First-principles data

We ran r2SCAN on r2SCAN+rVV10 geometries on a surface Ga atom (bonded to 3 N, and to N of the adsorbate; level with the adsorbate-free surface's top heavy atom; Ga-N 1.87 to 1.98 Å, Ga-adsorbate N 2.04 Å; one of 2 alike) beside the adsorbed product of the step Hf(NMe2)4 → Hf(NMe2)3* + NMe2* on clean (10-10)-oriented GaN surface (coverage 1.01 per nm²) (remark: the product may have lower forms) and found that its atoms-in-molecules (AIM) charge on Ga in the ground state is 1.60 e, its Bader charge on core-ionised Ga, counting the hole's positive charge is 1.91 e and its range of initial-state Ga 2p3/2 core-level shifts among like atoms (max − min) is 0.06 eV. When a neutral Ti vacancy in Ti5Si3 (P63/mcm) (the lowest of the inequivalent Ti sites, removed Ti referred to the pure element) is calculated with DFT (r2SCAN) (remark: not checked against measurements), the defect formation enthalpy ΔH_f is 2.9 eV. We ran transition-state theory on r2SCAN+rVV10 on the reaction Si2H6 → SiH3* + SiH3* on Si(100)-p(2×2) (bare surface, buckled dimers) (1.18 nm² cell, gas at 10 Pa) (remark: this method missed its lab check on sticking probabilities; a lower path may exist; an approximate top, which may be no true saddle) and found that its log10 of the prefactor of the reaction from the adsorbed state in s⁻¹ at 250 °C is 12.7 and its log k (base 10, k in s⁻¹) for the surface reaction from the adsorbed state at 250 °C is 6.7. We ran r2SCAN+rVV10 on a surface O atom (bonded to Si, and to Hf of the adsorbate; 0.3 Å below the adsorbate-free surface's top heavy atom) beside the adsorbed product of the step O-Hf(NEtMe)3* + Me2NNH2 → O-Hf(NEtMe)2(NHNMe2)* + HNEtMe (earlier: Hf(NEtMe)4 binds at O-H and loses NEtMe as HNEtMe) on α-cristobalite SiO2(101) surface with 4.9 single silanol groups per nm² (coverage 0.61 per nm²) (remark: the product may have lower forms) and found that its oxygen–silicon bond length is 1.59 Å and its substrate–adsorbate bond distance d(O–Hf) is 1.99 Å. We ran PBEsol + Boltzmann transport with a constant relaxation time on Ti6Si2B (P-62m, No. 189) (r2SCAN structure) (remark: the same calculation in r2SCAN missed its lab check on Hall coefficients for a constant mean free path; so anisotropic that a polycrystal's value can lie far from the mean) and found that its weak-field ordinary Hall coefficient at 295 K with the magnetic field along the a axis is 1.83 ×10⁻¹⁰ m³/C, its normal Hall coefficient at 295 K in a weak magnetic field parallel to c (negative for n-type conduction) is 7.64 ×10⁻¹⁰ m³/C and its low-field ordinary Hall constant at 295 K, averaged over field directions (positive if hole-like) is 3.77 ×10⁻¹⁰ m³/C. When the reaction IrCp(CO)2(g) + 1/2 chd(g) → Ir(s) + 1/2 C6H6(g) + CpH(g) + 2 CO(g) (chd: 1,3-cyclohexadiene) is calculated with ωB97M(2) with measured sublimation enthalpies (remark: the same calculation in ωB97M-V missed its lab check), the enthalpy of reaction at 298 K is 1.44 eV. When an O vacancy in amorphous InGaZnO4 (168-atom sample no. 5, Fermi level at the conduction band minimum, against ½O2) is calculated with hybrid DFT (HSE06) (remark: a learned potential made the glass; not checked against measurements), the lowest defect formation energy over all sites, charge state 0 is 2.71 eV. We ran r2SCAN-D4//ωB97X-D3(BJ) on the gas-phase dissociative ionization e⁻ + OtBu → tBu + O⁺ + 2 e⁻ (parent molecule: tert-butoxyl radical) (remark: not checked against measurements) and found that its thermochemical threshold E_th(0 K) is 17.59 eV. When the gas-phase dissociative electron attachment e⁻ + AsCl2(NEtMe) → AsCl2⁻ + NEtMe is calculated with CCSD(T)//ωB97X-D3(BJ) (remark: not checked against measurements; a ground state's spin is unsure), the thermochemical threshold E_th(0 K) is 0.85 eV. When the first transition state in the aqueous cleavage of the Si-O bond of SiF3-OSO2OH (a cluster model of SiO2 in sulfuric acid) by F⁻ (3 further explicit waters, etchant at 1 mol/L, associative path; at this point: Si-F forms and H transfer) is calculated with ωB97M-V/SMD//B3LYP-D4, the Wiberg bond index of the Si–O bond to the leaving group is 0.74, the IAO partial charge of the central Si is 2.10 e, the IAO-derived partial atomic charge on the O being displaced is -0.96 e and the Wiberg bond index (WBI) for the incipient Si–F bond is 0.12. We ran PBE0-D3(BJ)//ωB97X-D3(BJ) on the reactant complex of the gas-phase oxidative addition Ir(MeCp) + HCl → IrH(MeCp)Cl (triplet) (remark: not checked against measurements; strong spin-orbit coupling is left out) and found that its enthalpy at 298 K with respect to the infinitely separated reactants is -87.5 kJ/mol. When the GeH2(OH)-SGeH3 + H2O2 reaction in water (Ge–S bond oxidation, cluster model of GeS2) (3 further explicit waters, etchant at 1 mol/L, multistep oxidation) is calculated with LC-ωPBE-D3(BJ)/SMD//B3LYP-D4 (remark: this method missed its lab check; the change with temperature is unreliable; leaves out a competing branch in which the oxidant splits; B3LYP-D4 and ωB97M-V disagree, so the saddle may be misplaced), the log10 k (Eyring, per bond, k in s⁻¹, 80 °C, 1 M etchant) is -17.1. When Ru-Si divacancy in Ru2Si (Pnma) is calculated with DFT (PBEsol) (remark: not checked against measurements; its lowest form is 2 × Ru vacancy plus Ru on Si's site), the association energy for 2 × Ru vacancy and Ru on Si's site (positive if bound) is 0.61 eV. When the Si vacancy on the Hf/Si-terminated (001) surface of C49 HfSi2 (ideal cut) is calculated with PBEsol + transition-state theory with r2SCAN vibrations (remark: the same calculation in r2SCAN missed its lab check on pure metals' adatoms; this ideal face wouldn't be stable in equilibrium), the log10 of the single-defect diffusivity transverse to [100] in cm² s⁻¹ at 300 °C is -21.7, the log10 of the surface-layer thickness–diffusivity product for mass transport (δD, cm^3 s^-1), 100 °C, across [100], at exact stoichiometry is -55.2, the log10 of the surface-layer thickness–diffusivity product for mass transport (δD, cm^3 s^-1), 300 °C, across [100], at exact stoichiometry is -39.0 and the log10 of the surface-layer thickness–diffusivity product for mass transport (δD, cm^3 s^-1), 400 °C, across [100], at exact stoichiometry is -34.5. We ran hybrid DFT (HSE06) on Sn at the Ge position (SnGe) in cristobalite-like germanium(IV) selenide (I-42d, No. 122) (remark: a charge may not be stable) and found that its highest thermodynamically stable charge state is 0.00 e and its minimum stable charge state is -2 e. We ran one-shot HSE06 on r2SCAN+rVV10 orbitals and geometries on a free-standing (111) slab of polar orthorhombic (Pca21) Hf0.5Zr0.5O2 with 5 cation layers (polar axis c, Hf and Zr in alternate planes, with 1 × (F⁻ added on the positive face and H⁺ added on the negative face) per 45 Å² cell) (remark: not checked against measurements) and found that its E_surf (mean of both faces, relative to the crystal and free HF at 0 K) is 0.9 J/m^2, its ΔE vs. bulk m-phase (P21/c) and free HF at 0 K is 307.5 meV per cation, its E(parent bulk) − E(monoclinic P21/c bulk) is 66.1 meV per cation and its energy of reaction of the pristine film with HF, per charge pair formed on its faces (negative if exothermic) is -2.512 eV. When the gas-phase ion-pair formation e⁻ + SiCpF3 → SiCpF2⁺ (rearranged) + F⁻ + e⁻ is calculated with B2GP-PLYP-D3(BJ)//ωB97X-D3(BJ) (remark: not checked against measurements), the thermochemical threshold E_th(0 K) is 10.20 eV. We ran rev-vdW-DF2 on the reaction (Cp)* → CHCHCHCHCH* on Rh(111) precovered with 9.9 O per nm² (1.01 nm² cell) (remark: the layer rearranges into a higher form than its reference, and a lower one may exist; the search may have missed a lower arrangement of the layer) and found that its stretched C–C distance of the dissociating bond in the transition state is 1.96 Å, its imaginary frequency of the transition state (magnitude, rigid slab) is 510 cm^-1, its net Bader charge of the adsorbate at the transition state is 0.00 e and its ZPE(TS) − ZPE(reactant state) is -0.10 eV. We ran r2SCAN ΔSCF on r2SCAN+rVV10 geometries on an Al atom (in AlCl2; bonded to 2 Cl, and to 2 N of the surface) of the adsorbed product of the step N-H* + AlCl3 → N-AlCl2* + HCl on NH2/H-terminated AlN(10-10) (one NH2 on each top-layer Al, one H on each top-layer N) (coverage 1.08 per nm²) (remark: its lab check passed, but had no case like this; the product may have lower forms) and found that its Al 2p3/2 core-level shift with respect to the substrate line is 1.43 eV, its initial-state Al 2p3/2 chemical shift referenced to the substrate signal is 1.10 eV and its final-state relaxation term in BE(Al 2p3/2) − BE(substrate Al 2p3/2) is 0.33 eV. When the reaction Hf(NMe2)4 → C8H23HfN4* + H* (by C-H scission; Hf(NMe2)4 = tetrakis(dimethylamido)hafnium) at a full inhibitor layer of benzenethiol (bound by PhSH → C6H5* + S* + ½ H2; 2.0 per nm²) on clean W(110) surface (1.48 nm² cell, gas at 10 Pa) is calculated with transition-state theory on optB88-vdW//r2SCAN+rVV10 (remark: not checked against measurements; a product has no bond to the surface, and might desorb; an unconfirmed saddle; assumes that the H is carried off; with estimated vibrations), the log10 of the site-normalized net reaction rate in s⁻¹ at 150 °C, with competing channels neglected is -0.3, the log10 of the site-normalized net reaction rate in s⁻¹ at 250 °C, with competing channels neglected is -1.5 and the log10 of the site-normalized net reaction rate in s⁻¹ at 350 °C, with competing channels neglected is -2.4. We ran rev-vdW-DF2 on r2SCAN+rVV10 geometries on the reaction Si-N + HF → Si-F + H-N of one molecule with one Si-N bond in hydrogenated a-SiCN containing 39 atom % H (Si36N22C28H54 supercell) (at one 1.77 Å bond picked for a low transition state, with the attacked Si bonded to 1 H and 3 N, and the leaving N to 1 H and 2 Si at angles of 114° and 126° to the bond) (remark: not checked against measurements; the glass is a bond-switching model) and found that its insertion energy of the intact molecule from the gas phase to a site beside the bond in the empty glass is -0.69 eV. When the reaction [C2H3O2]* + MoOCl4 → Cl* + [C2H3O2]MoOCl3* at a full inhibitor layer of acetic acid (bound by AcOH → C2H3O2* + ½ H2; 5.6 per nm²) on clean TiN (100) facet (1.78 nm² cell) is calculated with r2SCAN+rVV10 (remark: not checked against measurements), the reaction energy from the separated reactants to the adsorbed products is -1.72 eV. We ran optB88-vdW//rev-vdW-DF2 on the decomposition of adsorbed RuO(chd) to adsorbed RuO and adsorbed 1,3-cyclohexadiene on Ru(10-11) (chd: 1,3-cyclohexadiene) (remark: the same calculation in rev-vdW-DF2 missed its lab check; the path may rise further; only an estimate, as no saddle converged) and found that its activation energy from the adsorbed reactant is 1.00 eV. We ran rev-vdW-DF2//r2SCAN+rVV10 on H2 adsorbed on amorphous Si3N4 with 4.3 NH2 and 4.3 NH per nm², carrying the product of Ru(chd)(CO)3 → Ru(chd)(CO)2* + CO (1.16 nm² cell) (remark: not checked against measurements; one patch of a glass that a learned potential made; the slab has a lower form) and found that its adsorption energy of the intact molecule, negative when bound is -0.18 eV.